crystal & space group & theory & F$_{vib}$(50 K) [meV atom⁻¹] & F$_{vib}$(100 K) [meV atom⁻¹] & F$_{vib}$(200 K) [meV atom⁻¹] & F$_{vib}$(298 K) [meV atom⁻¹] & F$_{vib}$(600 K) [meV atom⁻¹] & F$_{vib}$(1000 K) [meV atom⁻¹] \\
\hline
Ag3ZnF6 & P21/c & r²SCAN & 34 & 30 & 10 & -20 & -155 & -392 \\
C20H20MnN2O8 & P-1 & r2SCAN+rVV10 & 205 & 204 & 199 & 190 & 145 & 47 \\
zinc selenate (ZnSeO$_4$) & Cmcm & r²SCAN & 72 & 70 & 60 & 43 & -44 & -215 \\
Cr$_2$Al$_4$O$_9$ & P$\bar{3}$c1 & r2SCAN+U & 88 & 88 & 85 & 76 & 18 & -112 \\
CaIn2S4 & Cccm & r²SCAN & 34 & 30 & 10 & -19 & -152 & -387 \\
rhombohedral barium calcium ruthenium oxide (BaCaRu$_{2}$O$_{8}$) & R$\bar{3}$ & r²SCAN & 59 & 56 & 40 & 17 & -93 & -294 \\
NbO-type tungsten mononitride & - & r²SCAN & 68 & 66 & 55 & 37 & -55 & -231 \\
Bi4Se3S3 & Pmc21 & r2SCAN+rVV10 & 22 & 16 & -11 & -50 & -211 & -484 \\
ZrYO$_3$ & C2 & r²SCAN & 60 & 59 & 50 & 33 & -55 & -229 \\
HoTlTe$_2$ & R$\bar{3}$m & r2SCAN+rVV10 & 13 & 3 & -32 & -79 & -269 & -580 \\
inverse spinel copper(II) ferrite & Imma & r2SCAN+U & 65 & 64 & 56 & 40 & -44 & -211 \\
C14H8Li2O4 & P21/c & r2SCAN+rVV10 & 189 & 188 & 183 & 175 & 130 & 32 \\
Au$_2$CaGe$_2$ & I4/mmm & r²SCAN & 19 & 10 & -20 & -63 & -236 & -526 \\
scheelite-type lithium scandium tetrafluoride & - & r²SCAN & 60 & 59 & 50 & 34 & -53 & -225 \\
triclinic CaGe$_2$O$_5$ & - & r²SCAN & 75 & 74 & 67 & 53 & -24 & -181 \\
AlAgSiO$_4$ & I$\bar{4}$ & r²SCAN & 84 & 82 & 72 & 55 & -28 & -191 \\